{"formula": "amorphous organosilicate dielectric (SiCOH) averaging 0.33 methyl groups per silicon atom (simulated as Si30C10O55H30)", "case": "reaction Si-O + HCl → Si-Cl + H-O of one molecule with one Si-O bond, at one 1.63 Å bond picked as typical, with the attacked Si bonded to 3 O and 1 C, and the leaving O to 2 Si at an angle of 144° to the bond, before the molecule comes", "xc": "r2SCAN+rVV10", "remark": "the glass is a bond-switching model", "Bader atomic charge Q of the attacked silicon centre [e]": 3.15, "Bader charge of the leaving oxygen [e]": -1.64}
{"formula": "hydrogenated amorphous silicon carbonitride (a-SiCN:H, 21 at.% H, Si46N32C26H28 cell)", "case": "reaction Si-C + HF → Si-F + H-C of one molecule with one Si-C bond, at one 1.88 Å bond picked as typical, with the attacked Si bonded to 4 C, and the leaving C to 1 H and 3 Si at angles of 92°, 113° and 137° to the bond, before the molecule comes", "xc": "r2SCAN+rVV10", "remark": "the glass is a bond-switching model", "Bader atomic charge Q of the attacked silicon centre [e]": 2.69, "Bader charge of the leaving carbon [e]": -2.15}
{"formula": "amorphous SiOCN with 11 at.% H (Si40O40N18C10H14 model)", "case": "reaction Si-C + NH3 → Si-NH2 + H-C of one molecule with one Si-C bond, at one 1.98 Å bond picked for a low transition state and for a low product, with the attacked Si bonded to 2 O, 1 N and 1 C, and the leaving C to 2 H and 2 Si at angles of 97°, 109° and 140° to the bond, with the molecule beside it, before it reacts", "xc": "r2SCAN+rVV10", "remark": "the glass is a bond-switching model; other bonds change too", "Bader atomic charge Q of the attacked silicon centre [e]": 3.02, "Bader charge of the leaving carbon [e]": -1.32, "net atomic charge of the molecule's N from Bader analysis [e]": -1.39, "partial charge (Bader) on the transferred H [e]": 0.47}
{"formula": "SiO2 (amorphous)", "case": "reaction Si-O + H2S → Si-SH + H-O of one molecule with one Si-O bond, initial state with the molecule next to one 1.64 Å bond chosen for a low-lying TS, where the attacked Si has 4 O neighbors and the leaving O has 2 Si, at 128° to that bond", "xc": "r2SCAN+rVV10", "remark": "a learned potential made the glass", "Bader atomic charge Q of the attacked silicon centre [e]": 3.26, "Bader charge of the leaving oxygen [e]": -1.63, "net atomic charge of the molecule's S from Bader analysis [e]": 0.05, "partial charge (Bader) on the transferred H [e]": -0.02}
{"formula": "amorphous hydrogenated silicon carbide (a-SiC:H) containing 42 at.% hydrogen (Si40C44H60 model)", "case": "reaction Si-Si + H2O → Si-OH + H-Si of one molecule with one Si-Si bond, at one 2.31 Å bond picked as typical, with the attacked Si bonded to 1 H, 2 C and 1 Si, and the leaving Si to 2 C and 2 Si at angles of 103°, 113° and 114° to the bond, with the molecule beside it, before it reacts", "xc": "r2SCAN+rVV10", "remark": "the glass is a bond-switching model", "Bader atomic charge Q of the attacked silicon centre [e]": 2.13, "Bader charge of the leaving silicon [e]": 1.51, "net atomic charge of the molecule's O from Bader analysis [e]": -1.25, "partial charge (Bader) on the transferred H [e]": 0.61}
{"formula": "Si2N2O (amorphous)", "case": "reaction Si-N + HBr → Si-Br + H-N of one molecule with one Si-N bond, at one 1.76 Å bond picked as typical, with the attacked Si bonded to 1 O and 3 N, and the leaving N to 3 Si at angles of 134° and 139° to the bond, in the product", "xc": "r2SCAN+rVV10", "remark": "a learned potential made the glass; the molecule splits at another bond first", "Bader atomic charge Q of the attacked silicon centre [e]": 2.99, "Bader charge of the leaving nitrogen [e]": -1.97, "net atomic charge of the molecule's Br from Bader analysis [e]": -0.66, "partial charge (Bader) on the transferred H [e]": 0.43}
{"formula": "a-SiO2 with OH:Si = 1:6 (Si36O75H6 cell)", "case": "reaction Si-O + H2 → Si-H + H-O of one molecule with one Si-O bond, before the molecule approaches to attack Si with 4 O neighbours, at one 1.64 Å bond chosen for a low-lying transition state, the departing O joined to 2 Si at 120° to the bond", "xc": "r2SCAN+rVV10", "remark": "the glass is a bond-switching model", "Bader atomic charge Q of the attacked silicon centre [e]": 3.26, "Bader charge of the leaving oxygen [e]": -1.62}
{"formula": "porous OSG (SiCOH) network of composition Si27C18O45H54 with three Si atoms for every two methyl groups", "case": "reaction Si-O + HCl → Si-Cl + H-O of one molecule with one Si-O bond, selected typical bond: 1.62 Å, target Si coordination: 3 O and 1 C, leaving O coordination: 2 Si, bond angle at that O: 150°, reported for the transition state", "xc": "r2SCAN+rVV10", "remark": "the glass is a bond-switching model", "Bader atomic charge Q of the attacked silicon centre [e]": 3.04, "Bader charge of the leaving oxygen [e]": -1.52, "net atomic charge of the molecule's Cl from Bader analysis [e]": -0.73, "partial charge (Bader) on the transferred H [e]": 0.66}
{"formula": "amorphous SiO_x (x = 1.75) in a supercell of composition Si40O70", "case": "reaction Si-O + H2O → Si-OH + H-O of one molecule with one Si-O bond, before the molecule approaches to attack Si with 4 O neighbours, at one 1.63 Å bond chosen for a low-lying transition state, the departing O joined to 2 Si at 137° to the bond", "xc": "r2SCAN+rVV10", "remark": "the glass is a bond-switching model", "Bader atomic charge Q of the attacked silicon centre [e]": 3.27, "Bader charge of the leaving oxygen [e]": -1.62}
{"formula": "hydrogenated amorphous silicon carbonitride (SiCN:H) with 39% H (modelled as Si36N22C28H54)", "case": "reaction Si-C + CH3OH → Si-OCH3 + H-C of one molecule with one Si-C bond, at one 1.92 Å bond picked for a low transition state, with the attacked Si bonded to 2 N and 2 C, and the leaving C to 1 H and 3 Si at angles of 93°, 102° and 146° to the bond, in the product", "xc": "r2SCAN+rVV10", "remark": "the glass is a bond-switching model", "Bader atomic charge Q of the attacked silicon centre [e]": 3.00, "Bader charge of the leaving carbon [e]": -1.56, "net atomic charge of the molecule's O from Bader analysis [e]": -1.39, "partial charge (Bader) on the transferred H [e]": 0.12}
{"formula": "amorphous SiBCN with 8 at.% H (Si28B24N54C8H10 model)", "case": "reaction Si-C + HF → Si-F + H-C of one molecule with one Si-C bond, at one 2.01 Å bond picked as typical, with the attacked Si bonded to 2 N and 2 C, and the leaving C to 4 Si at angles of 91°, 115° and 117° to the bond, in the product", "xc": "r2SCAN+rVV10", "remark": "the glass is a bond-switching model; the molecule splits at another bond first", "Bader atomic charge Q of the attacked silicon centre [e]": 3.03, "Bader charge of the leaving carbon [e]": -2.01, "net atomic charge of the molecule's F from Bader analysis [e]": -0.90, "partial charge (Bader) on the transferred H [e]": 0.03}
{"formula": "organosilicate glass (SiCOH) with CH2 as a quarter of its bridges (modelled as Si32C16O48H32)", "case": "reaction Si-C + HCl → Si-Cl + H-C of one molecule with one Si-C bond, at one 1.85 Å bond picked as typical, with the attacked Si bonded to 2 O and 2 C, and the leaving C to 2 H and 2 Si at angles of 110°, 110° and 111° to the bond, with the molecule beside it, before it reacts", "xc": "r2SCAN+rVV10", "remark": "the glass is a bond-switching model", "Bader atomic charge Q of the attacked silicon centre [e]": 3.03, "Bader charge of the leaving carbon [e]": -1.48, "net atomic charge of the molecule's Cl from Bader analysis [e]": -0.34, "partial charge (Bader) on the transferred H [e]": 0.33}
{"formula": "OSG network (SiCOH) of composition Si22C22O33H66 with as many CH3 groups as silicon atoms", "case": "reaction Si-CH3 + H2 → Si-H + CH4 of one molecule with one Si-CH3 bond, one representative 1.84 Å Si–C bond, first shell of attacked Si: 3 O + 1 C, of leaving C: 3 H + 1 Si at 111°, 111° and 111° from the bond, values for the reacted structure", "xc": "r2SCAN+rVV10", "remark": "the glass is a bond-switching model", "Bader atomic charge Q of the attacked silicon centre [e]": 3.13, "Bader charge of the molecule's attacking hydrogen [e]": -0.67}
{"formula": "Si4O5N2 (amorphous)", "case": "reaction Si-O + NH3 → Si-NH2 + H-O of one molecule with one Si-O bond, one 1.65 Å bond screened for a low transition-state energy, first shell of attacked Si: 2 O and 2 N, of leaving O: 2 Si at 91° from the bond, results at the product geometry", "xc": "r2SCAN+rVV10", "remark": "a learned potential made the glass", "Bader atomic charge Q of the attacked silicon centre [e]": 3.12, "Bader charge of the leaving oxygen [e]": -1.46, "net atomic charge of the molecule's N from Bader analysis [e]": -1.63, "partial charge (Bader) on the transferred H [e]": 0.65}
{"formula": "amorphous Si44N62H26 (a model of SiN:H at 20 at.% H concentration)", "case": "reaction Si-H + CH3OH → Si-OCH3 + H2 of one molecule with one Si-H bond, at one 1.49 Å bond picked for a low product, with the attacked Si bonded to 1 H and 3 N, and the leaving H to 1 Si, in the product", "xc": "r2SCAN+rVV10", "remark": "the glass is a bond-switching model", "Bader atomic charge Q of the attacked silicon centre [e]": 3.11, "net atomic charge of the molecule's O from Bader analysis [e]": -1.41}
{"formula": "H12Si108 model of a-Si:H with 10% H", "case": "reaction Si-H + H2O → Si-OH + H2 of one molecule with one Si-H bond, at one 1.49 Å bond picked as typical, with the attacked Si bonded to H at 1.49, H at 1.49, Si at 2.34 and Si at 2.36 Å, and the leaving H to 1 Si, at the transition state", "xc": "r2SCAN+rVV10", "remark": "a learned potential made the glass", "Bader atomic charge Q of the attacked silicon centre [e]": 1.59, "Bader charge of the leaving hydrogen [e]": -0.55, "net atomic charge of the molecule's O from Bader analysis [e]": -1.37, "partial charge (Bader) on the transferred H [e]": 0.49}